Computed values

non-crystalline S$_{0.57}$Te$_{0.26}$Ge$_{0.17}$ / r²SCAN+rVV10 (remark: a learned potential made the glass) / ρ 3.609 g cm⁻³ / Young's modulus of elasticity 16.1 GPa / average number of nearest neighbors per atom 2.36 / average distance between bonded atoms 2.336 Å / formation energy -0.0896 eV atom⁻¹
non-crystalline Al$_{0.41}$Ti$_{0.26}$Hf$_{0.23}$Mg$_{0.1}$O$_{1.7}$ / r²SCAN with HSE06's shift (remark: a learned potential made the glass) / computed E$_{g}$ (Tauc) 4.37 eV / index of refraction (n) for 633 nm light 2.000
non-crystalline Si$_{0.7}$Y$_{0.3}$O$_{1.85}$ / DFT-r2SCAN (remark: a learned potential made the glass) / ε(0) 7.62
amorphous La47Ta33Hf14Al6 oxide / DFT-r2SCAN (remark: a learned potential made the glass) / ε(0) 20.8
non-crystalline Ta$_{0.76}$Al$_{0.24}$O$_{x}$ / r²SCAN+rVV10 (remark: a learned potential made the glass) / ρ 6.672 g cm⁻³ / Young's modulus of elasticity 90.7 GPa / average cation coordination 5.29 / average distance between bonded atoms 1.924 Å / formation energy -3.05 eV atom⁻¹
non-crystalline BNH (atomic ratio B:N:H = 41:30:29, ρ = 2.492 g/cm³) / r²SCAN with HSE06's shift (remark: a learned potential made the glass; this method failed a lab check: refractive index) / index of refraction (n) for 633 nm light 2.331
non-crystalline Al$_{0.42}$Si$_{0.32}$La$_{0.26}$O$_{1.66}$ / r²SCAN+rVV10 (remark: a learned potential made the glass) / ρ 3.903 g cm⁻³ / Young's modulus of elasticity 87.1 GPa / average cation coordination 5.00 / average distance between bonded atoms 2.035 Å / formation energy -3.31 eV atom⁻¹
amorphous Si51La31Y18 oxide / a learned potential / ρ 4.253 g cm⁻³ / atomic density (N) 69.54 atoms/nm³ / mean coordination of the cations 5.507
non-crystalline hafnium aluminum zirconium oxynitride (Hf$_{0.72}$Al$_{0.22}$Zr$_{0.06}$O$_{1.725}$N$_{0.11}$) / r²SCAN with HSE06's shift (remark: a learned potential made the glass) / computed E$_{g}$ (Tauc) 4.72 eV / index of refraction (n) for 633 nm light 2.078
amorphous Cu66B17Ni17 / DFT-r2SCAN (remark: a learned potential made the glass) / ρ 8.425 g cm⁻³ / average number of nearest neighbors per atom 11.8 / average distance between bonded atoms 2.443 Å / formation energy 0.0830 eV atom⁻¹
non-crystalline hafnium silicon oxynitride (Hf$_{0.76}$Si$_{0.24}$O$_{1.381}$N$_{0.413}$) / DFT-r2SCAN (remark: a learned potential made the glass) / ε(0) 16.0
non-crystalline Hf$_{0.4}$Y$_{0.28}$Ta$_{0.27}$La$_{0.05}$O$_{1.97}$ / r²SCAN+rVV10 (remark: a learned potential made the glass) / ρ 7.899 g cm⁻³ / Young's modulus of elasticity 126 GPa / average cation coordination 6.40 / average distance between bonded atoms 2.161 Å / formation energy -3.59 eV atom⁻¹
non-crystalline hafnium yttrium oxynitride (Hf$_{0.64}$Y$_{0.36}$O$_{1.369}$N$_{0.301}$) / r²SCAN+rVV10 (remark: a learned potential made the glass) / ρ 8.044 g cm⁻³ / Young's modulus of elasticity 143 GPa / average cation coordination 6.13 / average distance between bonded atoms 2.187 Å / formation energy -3.39 eV atom⁻¹
non-crystalline Ge$_{0.44}$Te$_{0.34}$As$_{0.22}$ / r²SCAN with HSE06's shift (remark: a learned potential made the glass; this method failed a lab check: Tauc gap, between like materials) / computed E$_{g}$ (Tauc) 0.306 eV
amorphous Si oxynitride with 36% N / DFT-HSE06 (remark: a learned potential made the glass) / computed band gap including tail states 4.22 eV
non-crystalline hafnium lanthanum oxynitride (Hf$_{0.65}$La$_{0.35}$O$_{1.666}$N$_{0.106}$) / r²SCAN with HSE06's shift (remark: a learned potential made the glass) / computed E$_{g}$ (Tauc) 4.51 eV / index of refraction (n) for 633 nm light 2.094
non-crystalline silicon yttrium boron oxynitride (Si$_{0.52}$Y$_{0.28}$B$_{0.2}$O$_{0.738}$N$_{0.681}$) / DFT-r2SCAN (remark: a learned potential made the glass) / ε(0) 9.97
non-crystalline Te$_{0.88}$Ga$_{0.07}$Ge$_{0.05}$ / r²SCAN+rVV10 (remark: a learned potential made the glass) / ρ 5.614 g cm⁻³ / Young's modulus of elasticity 19.7 GPa / average number of nearest neighbors per atom 2.47 / average distance between bonded atoms 2.773 Å / formation energy 0.0384 eV atom⁻¹
non-crystalline ZrTiO$_{x}$ (Zr:Ti = 85:15) / DFT-r2SCAN (remark: a learned potential made the glass) / ε(0) 25.4
non-crystalline Ta$_{0.33}$Nb$_{0.3}$Ti$_{0.25}$Ga$_{0.12}$O$_{2.25}$ / r²SCAN+rVV10 (remark: a learned potential made the glass) / ρ 5.357 g cm⁻³ / Young's modulus of elasticity 84.1 GPa / average cation coordination 5.42 / average distance between bonded atoms 1.939 Å / formation energy -2.92 eV atom⁻¹
amorphous Al71Mg29 oxide / r²SCAN+rVV10 (remark: a learned potential made the glass) / ρ 3.106 g cm⁻³ / Young's modulus of elasticity 150 GPa / average cation coordination 4.61 / average distance between bonded atoms 1.871 Å / formation energy -3.16 eV atom⁻¹
amorphous Si51B36Al13 oxide / DFT-r2SCAN (remark: a learned potential made the glass) / ε(0) 4.22
non-crystalline SiNH (atomic ratio Si:N:H = 30:38:32, ρ = 2.204 g/cm³) / r²SCAN with HSE06's shift (remark: a learned potential made the glass; this method failed a lab check: refractive index) / index of refraction (n) for 633 nm light 1.863
non-crystalline Sb$_{0.54}$Se$_{0.46}$ / r²SCAN with HSE06's shift (remark: a learned potential made the glass; this method failed a lab check: Tauc gap, between like materials) / computed E$_{g}$ (Tauc) 0.622 eV